When NiReS$_{4}$ (Cmmm) is calculated with PET-OMat-S (machine-learned potential), the atomic volume is 17.3 Å³ per atom.
When La4PdPt3Si4 (C2) (+2% biaxial strain in the (001) plane, other dimensions held) is calculated with r2SCAN meta-GGA, the avg. NN distance r$_{NN}$ is 2.731 Å, the shortest center-to-vertex distance in the La coordination polyhedron is 3.232 Å and the longest La–neighbour distance in the first coordination sphere is 3.357 Å.
When Na$_{2}$HI (P4/mmm) is calculated with DFT-LDA, the photon energy at which the absorption coefficient reaches 10 μm⁻¹ is 3.226 eV, the reflectance R at λ = 589 nm is 12.44 %, the RI at 589 nm is 2.090, the 589 nm extinction coefficient is 0.000, the RI at 193 nm is 2.125 and the 193 nm extinction coefficient is 0.823.
When MgAl2O4 (R3m) (-1.2% uniaxial strain along [11-20]) is calculated with HSE06 hybrid DFT, the calculated VBM–CBM gap is 6.68 eV.
We ran r2SCAN meta-GGA on SrPbSSe (R3m) (remark: without LO-TO splitting) and found that its highest phonon wavenumber at q = 0 (without LO–TO splitting) is 205 1/cm.
We ran PET-OMat-S (machine-learned potential) on Nb$_{6}$Pt$_{7}$ (R$\bar{3}$m) and found that its K$_{0}$ is 217 GPa.
When Hg5Se4Te (P3m1) (-1.5% uniaxial strain along [0001]) is calculated with r2SCAN meta-GGA, the cell length a is 4.455 Å, the lattice constant c is 35.74 Å, the crystal density is 7.819 g cm⁻³, the avg. NN distance r$_{NN}$ is 2.691 Å, the shortest center-to-vertex distance in the Te coordination polyhedron is 2.789 Å and the longest Te–neighbour distance in the first coordination sphere is 2.847 Å.
We ran DFT (PBEsol) on Nb3MoRu2 (P4/mmm) (+1.5% uniaxial strain along [001], other dimensions held) and found that its calculated VBM–CBM gap is 0.00 eV.
We ran B3PW91 on C$_{12}$H$_{18}$Cd$_{2}$Cl$_{4}$N$_{6}$S$_{2}$ (P$\bar{1}$) and found that its calculated VBM–CBM gap is 4.65 eV.
When BaLaBS4 (C2/m) is calculated with HSE06 hybrid DFT, the crystal density is 4.020 g cm⁻³, the avg. NN distance r$_{NN}$ is 2.305 Å, the cell length a is 14.57 Å, the lattice parameter b is 6.182 Å, the lattice constant c is 7.752 Å and the β (conventional cell) is 100.7 °.
We ran r2SCAN meta-GGA on ScRh$_{4}$Al$_{3}$ (R$\bar{3}$m) and found that its C$_{33}$ is 326.1 GPa, its C$_{44}$ is 99.96 GPa, its Poisson's ratio (Hill) is 0.281, its longitudinal sound speed in the polycrystalline material is 6.414 km s⁻¹, its shear sound speed (polycrystalline) is 3.541 km s⁻¹ and its Θ$_{D}$ (elastic) is 487.5 K.
When W2SSeTe2 (P3m1) is calculated with r2SCAN0, the calculated VBM–CBM gap is 1.63 eV.